DLPNO-CCSD(T)/CBS//B3LYP-D4 plus ωB97M-V/SMD solvation run on the aqueous cleavage of the Si-N bond of Si(NH2)3-NH2 (a cluster model of silicon nitride) by water (helped by H3PO4), 3 further explicit waters, etchant at 1 mol/L, associative path (remark: this method missed its lab check) finished: G(INT4, adduct) − G(separated reactants) at 25 °C = -64.2 kJ mol⁻¹, ΔG_TS4 relative to the sum of the isolated reactants (Si-N scission, T = 25 °C) = -24.4 kJ mol⁻¹
ωB97M-V/C-PCM//B3LYP-D4 run on silicon nitride Si-N scission by HF2⁻ with NH4⁺ (aqueous, cluster model Si(NH2)F2-N(SiH3)2), 3 further explicit waters, etchant at 1 mol/L, its parts already together, associative path (remark: this method missed its lab check) finished: G(INT4, adduct) − G(separated reactants) at 25 °C = -41.2 kJ mol⁻¹, relative Gibbs energy of transition state 5 (Si–N scission, 25 °C, separated reactants = 0) = -32.8 kJ mol⁻¹, Gibbs free energy of the product complex relative to the separated reactants at 25 °C = -100.4 kJ mol⁻¹
ωB97M-V/C-PCM//B3LYP-D4 run on H3O⁺-mediated Si–O bond hydrolysis in Si(OSiH3)F2–OSiH3 (SiO2 cluster model) in aqueous solution, 1 further explicit water, etchant at 1 mol/L, associative path (remark: this method missed its lab check; with so few waters the separated reactants lie too high, so the etchant seems too reactive) finished: G(INT4, adduct) − G(separated reactants) at 25 °C = 91.2 kJ mol⁻¹, ΔG for forming the fifth intermediate, an adduct, from the separate reactants at 25 °C = 90.2 kJ mol⁻¹, ΔG_TS4 relative to the sum of the isolated reactants (Si-O scission, T = 25 °C) = 88.9 kJ mol⁻¹, Gibbs free energy of the product complex relative to the separated reactants at 25 °C = 64.7 kJ mol⁻¹